Simulation summary

crystal & system & theory & remark & ΔG(separated reactants → reactant complex) at 25 °C [kJ/mol] & G$_{rel}$ of the intermediate (adduct, 25 °C, separated reactants as reference) [kJ/mol] & free energy of the second transition state (Si–O bond forming, Si–Si and O–O bonds breaking, hydrogen transfer) with respect to the isolated reactants at 25 °C [kJ/mol] & Gibbs energy ΔG of the post-reactive complex relative to the reactants at infinite separation (25 °C) [kJ/mol] \\
\hline
oxidative attack of HO$_{2}$⁻ on the Si–Si bond of the Si(SiH$_{3}$)(OH)$_{2}$–SiH$_{3}$ cluster model of Si in water & cluster-continuum, 1 added explicit waters, etchant at 1 M, stepwise oxidative path & ωB97M-V/C-PCM//B3LYP-D4 & this method missed its lab check; with so few waters the separated reactants lie too high, so the etchant seems too reactive & -21.6 & -27.9 & -15.1 & -572.6 \\